Simulation summary

At the revPBE level, Fe3Si (iron silicide) (Pm-3n) shows a total magnetic moment per atom of 1.63 μB per atom. Measurements on Fe3Si (D0_3, Fm-3m) find a saturation moment per atom of 1.27 μB (6.5 K, bulk, prepared at 800 C).

At the LDA level, La2NiSnO6 (lanthanum nickel tin oxide) (P4/mmm) shows a total magnetic moment per atom of 0.07 μB per atom.

According to WC, intermetallic Co2AgCu2 (C2/m) has a total magnetic moment per atom of 0.65 μB per atom.

According to BLYP, CoAl (R-3m) (spins ferromagnetic) has a total magnetic moment per atom of 0.37 μB per atom.

At the GGA-PBEsol level, Ba2MnVO6 (Pmm2) (+1.5% biaxial strain in the (001) plane) shows a total magnetic moment per atom of 0.37 μB per atom.

At the GGA-PBE level, V2Te3 (vanadium telluride) (R-3) shows a total magnetic moment per atom of 0.81 μB per atom.

At the GGA-PBE level, CuCrHfSe4 (copper chromium hafnium selenide) (P2/m) shows a total magnetic moment per atom of 0.43 μB per atom.

According to GGA-PBE, CuScCr2Se6 (copper scandium chromium selenide) (R3) has a total magnetic moment per atom of 0.46 μB per atom.

According to LDA, L12 MnNi3 (Pm-3m) (-2.25% biaxial strain in the (001) plane) has a total magnetic moment per atom of 1.20 μB per atom. Experiment gives unstrained MnNi3 (Cu3Au type (L1_2), Pm-3m) a saturation moment per atom of 1.02 μB.

According to SCAN, KFe2As2 (potassium iron arsenide) (I4/mmm) (remark: doubtful: it relaxed to a cell whose proportions differ from the given one's by over 8%) has a total magnetic moment per atom of 0.63 μB per atom.

At the GGA-PBE level, an ultrathin sheet of VMoSeTe3 (biaxial in-plane strain ε = +2.4%) shows a total magnetic moment per atom of 0.13 μB per atom.

According to GGA-PBE, CuCo2Ge2 (copper cobalt germanide) (Pmma) ((100) biaxial strain, ε = -1.6%) has a total magnetic moment per atom of 0.10 μB per atom.